According to r2SCAN+rVV10, GeSbP (space group Pm) has a vib. free energy (50 K) of 34 meV/atom, a vib. free energy (100 K) of 29 meV/atom, a vib. free energy (200 K) of 9 meV/atom, a vib. free energy (298 K) of -21 meV/atom, a vib. free energy (600 K) of -156 meV/atom and a vib. free energy (1000 K) of -394 meV/atom.